## aqueous [Cu(NH₃)₃]⁺ ion, trigonal planar, singlet
B3LYP-D4/C-PCM with no outer waters results
length of the N–H bond to the most positive H atom: 1.024 Å
zero-point vibrational energy: 294.1 kJ mol⁻¹
harmonic wavenumber of the symmetric Cu–ligand stretch: 349 1/cm
number of atoms directly bonded to the copper atom: 3